Al2Au (space group Fm-3m, cubic), Au-site Zr (ZrAu), rich limits from the elemental reference phases or the onset of spontaneous vacancy formation, neglecting secondary compound phases by PBEsol on r²SCAN geometries (remark: not checked against measurements) -> solution energy (Au-rich, Zr from bulk Zr) 3.48 eV, solution energy (Al-rich, Zr from bulk Zr) 2.12 eV
AlIr (space group Pm-3m, cubic), Al-site Co (CoAl) by r²SCAN (remark: not checked against measurements; the ideal crystal is unstable in this method) -> solution energy (against bulk Co and bulk Al) 1.69 eV
N3Nb4 (space group I4/mmm, tetragonal), fluorine trapped by the niobium vacancy, minimum-energy V_Nb site, F neighbors: 5 Nb + 12 N, incl. E_f(V_Nb), μ_F from HF consumed and H2 formed, μ_Nb from elemental Nb by RPBE on rescaled r²SCAN geometries (remark: not checked against measurements) -> solution energy (without zero-point energy) 1.53 eV, solution energy (with zero-point energy from r2SCAN) 1.47 eV
Mo2N (space group I4_1/amd, tetragonal), Mo-site Bi (BiMo) by r²SCAN (remark: not checked against measurements; the host's order may not be its lowest; the perfect host can distort, which makes this less sure; the ideal crystal is unstable in this method; may not be converged with the cell's size) -> solution energy (against bulk Bi and bulk Mo) 3.75 eV
extra Ag atom in hydrogenated amorphous silicon carbide (SiC:H) with 42% H, charge state -1, EF at midgap, averaged over the lowest-energy site of each cell by PBEsol on r²SCAN geometries (remark: not checked against measurements; the glass is a bond-switching model) -> solution energy (against bulk Ag) 2.02 eV, solution energy (against a free Ag atom) -1.07 eV
AlSc (space group Pm-3m, cubic), Sc-site Si (SiSc), rich limits from the elemental reference phases or the onset of spontaneous vacancy formation, neglecting secondary compound phases by RPBE on r²SCAN geometries (remark: not checked against measurements; may not be converged with the cell's size) -> solution energy (Sc-rich, Si from bulk Si) 1.29 eV, solution energy (Al-rich, Si from bulk Si) 0.42 eV
interstitial Pd in amorphous Ti35Al15N50, initially placed in the largest voids and relaxed, averaged over sites by PBEsol on r²SCAN geometries (remark: not checked against measurements; a learned potential made the glass; the glass settled further at some sites) -> solution energy (against bulk Pd) 0.57 eV
Ni2Si (space group Pnma, orthorhombic), Si-site Ti (TiSi) by optB86b-vdW on r²SCAN geometries (remark: not checked against measurements) -> solution energy (against bulk Ti and bulk Si) 0.45 eV
MoSi2 (space group I4/mmm, tetragonal), Cr in an interstitial position (Cr(i)) by RPBE on r²SCAN geometries (remark: not checked against measurements; may not be converged with the cell's size) -> solution energy (against bulk Cr) 5.53 eV
MoN (space group Pnma), Br trapped at a vacancy of N, Br next to 6 Mo and 8 N, including the vacancy's formation, Br taken from HBr with release of H2, removed N referred to the pure element by RPBE on rescaled r²SCAN geometries (remark: not checked against measurements; the defect's cell may have distorted, which slightly raises its energy) -> solution energy (without zero-point energy) 6.36 eV, solution energy (with zero-point energy from r2SCAN) 6.39 eV
amorphous GeS2, one Xe atom, at one cell's lowest site, centred 3.11 Å from the nearest atom of the undisturbed glass, closest contact Xe to Ge 3.43 Å by PBE0-D3(BJ) on r²SCAN+rVV10 geometries (remark: not checked against measurements; a learned potential made the glass) -> solution energy (from the free gas, negative if bound) -0.18 eV
Si2Zr (space group Cmcm, orthorhombic), Ta in an interstitial position (Ta(i)) by r²SCAN (remark: not checked against measurements) -> solution energy (against bulk Ta) 2.61 eV